According to r2SCAN, SrGeF6 [R-3] has a calculated band gap of 7.16 eV.
At the HSE06@PBE level, Ba2CdN2 [I4/mmm] (+1% uniaxial strain along [110]) shows a calculated band gap of 1.10 eV.
According to HSE06+D3(BJ), monoclinic CuAsSe4 [C2/m] has a calculated band gap of 0.00 eV.
At the HSE06 level, rhombohedral ordered Ge1.5Si1.5N4 [R3] (uniaxial [0001] strain of +3%, laterally clamped) shows a calculated band gap of 4.32 eV.
At the PBEsol level, orthorhombic scandium silver selenide (ScAgSe2) [P212121] shows a calculated band gap of 0.56 eV.
At the GW (G0W0 from r2SCAN) level, Be2Zn3Se3Te2 [R3m] (at 1 GPa) shows a calculated band gap of 2.26 eV.
At the LAK level, rhombohedral calcium yttrium selenide (CaYSe2) [R-3m] shows a calculated band gap of 0.00 eV.
According to HSE06, orthorhombic ordered AlP0.625As0.375 [Amm2] (with the lattice vectors of Al8P5Sb3) has a calculated band gap of 2.23 eV.
When unstrained Bi2Te3 (tellurobismuthite, R-3m) is measured, the band gap is 0.15 eV. According to HISS, rhombohedral Bi2Te3 [R-3m] (+2.4% uniaxial strain along [0001]) has a calculated band gap of 1.13 eV.
According to rVV10, triclinic C10H6Br2AuI4N2 [P-1] has a calculated band gap of 0.00 eV.
At the HISS level, NpAlGa [P3m1] shows a calculated band gap of 0.00 eV.
As measured, ZnGa2Se4 (phase not stated) has a band gap of 2.2 eV (298 K, approximate value). According to rev-vdW-DF2, rhombohedral zinc gallium selenide (ZnGa2Se4) [R3m] has a calculated band gap of 0.00 eV.
According to PBEsol, trigonal CdGe3C2 [P3m1] has a calculated band gap of 0.00 eV.
At the HSE06 level, Ta16AgAu [C2/m] shows a calculated band gap of 0.00 eV.
According to DD-PBE0, triclinic C16H8N2 [P-1] (1 GPa) has a calculated band gap of 2.90 eV.
According to PBEsol+DMFT, tetragonal TiCu2Al intermetallic [P4/mmm] has a calculated band gap of 0.00 eV.